First-principles data

When GeO$_{4}$Si [I4$_{1}$md] is calculated with DFT (PBE), the lattice parameter a is 6.168 Å, the unit cell dimension c is 5.605 Å, the mass density is 5.131 g/cc, the average nearest-neighbor distance ⟨d$_{NN}$⟩ is 1.799 Å and the shortest interatomic distance d$_{min}$ is 1.774 Å. When Pt3Ag2Au [P4/mmm] is calculated with DFT (PBEsol), the lattice parameter a is 2.783 Å, the unit cell dimension c is 12.23 Å, the mass density is 17.49 g/cc, the average nearest-neighbor distance ⟨d$_{NN}$⟩ is 2.772 Å, the mean bond length at the Au site for 12-fold coordination is 2.859 Å and the mean bond length at the Ag site for 12-fold coordination is 2.842 Å. When TiFeSb [F-43m] is calculated with DFT (PBEsol), the lattice parameter a is 5.874 Å, the mass density is 7.388 g/cc, the average nearest-neighbor distance ⟨d$_{NN}$⟩ is 2.544 Å and the shortest interatomic distance d$_{min}$ is 2.544 Å. We ran DFT (PBEsol) on a Pt dopant on a Cu site in Au$_{3}$Cu [Cmmm] (x_Pt = 25%) and found that its lattice parameter a is 5.742 Å, its lattice parameter b is 11.38 Å, its unit cell dimension c is 3.958 Å, its mean distance between the dopant and its 12 nearest neighbours is 2.845 Å and its relative change in volume per atom is 1.176 %.